{"compound": "NiSi2", "space_group": "I4/mmm, No. 139", "method": "PW91", "remark": "doubtful: it includes the strain energy of another functional's geometry", "energy relative to the fluorite structure [meV/atom]": 383.4}
{"compound": "CaIPSr", "space_group": "Pmm2, No. 25", "method": "PBEsol", "remark": "doubtful", "mean electronic relative permittivity": 4.838}
{"compound": "NaLaTi2O6", "space_group": "P4/mmm", "method": "TPSS", "remark": "doubtful", "electron effective mass [m_e]": 0.63}
{"compound": "Ba2O9SrTi3", "space_group": "Pmm2, No. 25", "method": "rigid-ion Morse (force field)", "remark": "doubtful", "shear modulus (Hill average) [GPa]": 89.56, "Young's modulus (Hill average) [GPa]": 227.4, "Poisson's ratio (Hill average)": 0.270, "longitudinal speed of sound in a polycrystal [km/s]": 7.044, "transverse speed of sound in a polycrystal [km/s]": 3.957, "elastic Debye temperature [K]": 563.7}